Simulation summary

When a neutral missing vanadium atom (Va(V)) in VMoMn4 (F-43m, #216) (24-atom simulation cell) is calculated with HSE06, the electronic density of states near the Fermi level (within about 0.4 eV) is 0.819 states/eV per atom.